DFT results

When unstrained GaSe (phase not stated) is measured, the electron mass is 1.6 m_e (along c, indirect-gap conduction band minimum). When γ-GaSe (space group #160) (+2% equibiaxial strain in (0001)) is calculated with DFT-r2SCAN, the conduction-band effective mass is 0.13 mₑ.